DFT results

When ZnKP in P63/mmc is calculated with r²SCAN, the rms displacement along one axis at 298 K (K) is 0.130 Å, the rms displacement along one axis at 298 K (Zn) is 0.098 Å and the rms displacement along one axis at 298 K (P) is 0.105 Å.